DFT results

When three-step thermal ALD of Ir on the Ir(111) surface with sequential IrH(PF3)4, O2 and NH3 exposures (doses: 10 Pa for 2 s then 100 Pa for 10 s then 100 Pa for 10 s, with 5 s purges) is calculated with a mean-field microkinetic model on optB88-vdW//rev-vdW-DF2 (worse than guessing on published processes) (remark: this model missed its lab check; self-limited growth), the net areal density of Ir atoms added per cycle at 100 °C is 3.6 atoms/nm², the net areal density of Ir atoms added per cycle at 200 °C is 4.3 atoms/nm² and the net areal density of Ir atoms added per cycle at 300 °C is 0.26 atoms/nm².